First-principles data

Experiment gives unstrained BaTiO3 (P4mm) a refractive index of 2.365 (at 546 nm). Within HSE06+BSE, rhombohedral BaTiO3 [R3m] (-2.4% uniaxial strain along [1-100], other dimensions held) is found to have a refractive index at 589 nm with excitons of 2.489.